First-principles data

DD-r²SCANH run on InGa2AlS6 (C2/c), neutral S vacancy (next to 1 Al, 1 Ga and 1 In), 40-atom cell finished: calculated widest DOS gap near the Fermi level EF = 2.295 eV, calculated occupied-unoccupied gap = 2.295 eV
OFR2 run on Ga₆P₄SbAs (C222), neutral P_Ga defect (next to 4 P), 48-atom cell (remark: doubtful) finished: calculated widest DOS gap near the Fermi level EF = 0.269 eV
TPSSh run on K2NiF4-type Ca₂SiO₄ finished: calculated widest DOS gap near the Fermi level EF = 5.447 eV, calculated occupied-unoccupied gap = 5.447 eV
HSE run on InGa₄N₅ (Cm), Si_Ga defect (site 3 of 4), 1 in 12 finished: calculated widest DOS gap near the Fermi level EF = 2.093 eV, calculated occupied-unoccupied gap = 0.000 eV [experiment: In0.20Ga0.80N (alloy, P63mc): band gap 2.4 eV (film, 298 K, n-type, corrected for Fermi energy using interpolated electron mass, resonant Raman scattering)]
HSE run on NaInSb (P1) finished: calculated widest DOS gap near the Fermi level EF = 0.264 eV, calculated occupied-unoccupied gap = 0.264 eV
DFT-LDA run on Na3Ca2TaO6 (Fddd), neutral Cu interstitial, 24-atom cell finished: calculated widest DOS gap near the Fermi level EF = 3.216 eV, calculated occupied-unoccupied gap = 0.000 eV
HSE run on Sr₂ZrSnO₆ (P2₁/c) finished: calculated widest DOS gap near the Fermi level EF = 5.930 eV, calculated occupied-unoccupied gap = 5.930 eV
DFT-LDA run on In₃GaO₆ (R3̄), Si_Ga defect (site 1 of 2), 1 in 4 finished: calculated widest DOS gap near the Fermi level EF = 1.251 eV, calculated occupied-unoccupied gap = 0.000 eV
HSE run on Ba₂SrB₂O₆ (R3̄m), Si_B defect, 1 in 8 finished: calculated widest DOS gap near the Fermi level EF = 2.474 eV, calculated occupied-unoccupied gap = 2.474 eV, total spin moment per cell = 1 Bohr magnetons, maximum local spin moment = 0.072 Bohr magnetons
GW (G₀W₀@r²SCAN) run on Cs2S (Pnma) finished: calculated widest DOS gap near the Fermi level EF = 3.572 eV, calculated occupied-unoccupied gap = 3.572 eV
TASK run on Si₂SSe₃ (Cm), Te_Se defect (site 1 of 3), 1 in 24 finished: calculated widest DOS gap near the Fermi level EF = 3.238 eV, calculated occupied-unoccupied gap = 3.238 eV
HSE12 run on BeHg₆Te₇ (R3), neutral Teᵢ defect, 28-atom cell finished: calculated widest DOS gap near the Fermi level EF = 1.254 eV, calculated occupied-unoccupied gap = 1.254 eV
r²SCAN+D4 run on In₂GaBAs₄ (Pmm2), N_As defect (next to 2 B), 1 in 16 finished: calculated widest DOS gap near the Fermi level EF = 0.507 eV, calculated occupied-unoccupied gap = 0.000 eV
HSE run on Mg₂SeTe (Cm) finished: calculated widest DOS gap near the Fermi level EF = 2.975 eV, calculated occupied-unoccupied gap = 2.975 eV
GW (G₀W₀@r²SCAN) run on Na₄FeO₃ (Cc), neutral Feᵢ defect, 48-atom cell (remark: doubtful) finished: calculated widest DOS gap near the Fermi level EF = 0.787 eV, calculated occupied-unoccupied gap = 0.587 eV
DD-RSH-CAM run on In₆TeS₂Se₃ (P3m1), P_S defect (site 1 of 2), 12.5% P finished: calculated widest DOS gap near the Fermi level EF = 0.557 eV, calculated occupied-unoccupied gap = 0.327 eV, total spin moment per cell = 1 Bohr magnetons, maximum local spin moment = 0.347 Bohr magnetons